When Pd7Cu in No. 225 is calculated with BEEF-vdW, the Poisson's ratio (Hill average) is 0.367, the longitudinal speed of sound in a polycrystal is 4.250 km/s, the transverse speed of sound in a polycrystal is 1.945 km/s and the elastic Debye temperature is 262.4 K. We ran PBEsol on MnCoPtAl in No. 216 and found that its Poisson's ratio (Hill average) is 0.318, its longitudinal speed of sound in a polycrystal is 5.404 km/s, its transverse speed of sound in a polycrystal is 2.791 km/s and its elastic Debye temperature is 396.5 K.